Simulation summary

Within r2SCAN+rVV10, a surface Hf atom (bonded to 4 O and 2 F, and to F of the adsorbate; 3.2 Å below the adsorbate-free surface's top heavy atom) beside intact adsorbed SiF4 on amorphous HfO$_{2}$ surface with F at an areal density of 6.7 atoms/nm² (coverage 0.84 per nm²) (remark: one small patch, and a learned potential made the glass; the surface is metastable, as it has a lower form; a bond of the surface opens) is found to have a shortest Hf–O bond length of 2.00 Å, a length of the longest hafnium–oxygen bond of 2.38 Å, a shortest Hf–F bond length of 2.08 Å, a length of the longest hafnium–fluorine bond of 2.15 Å and a length of the Hf-F bond to the adsorbed species of 2.20 Å.

A Ta interstitial defect (Ta$_{\mathrm{i}}$) in monoclinic diarsenic triselenide (As$_{2}$Se$_{3}$) (C2/m, No. 12) was studied in DD-RSH-CAM (remark: a lower state may be missing; the guest may have taken a host atom's site; a charge may not be stable; a further charge may be stable; this method missed its lab check), where its most positive stable charge equals 5 e.